Computed values

When fcc elemental ruthenium is calculated with r²SCAN+rVV10, the density of states within about 0.4 eV of the Fermi level is 1.057 states/eV per atom.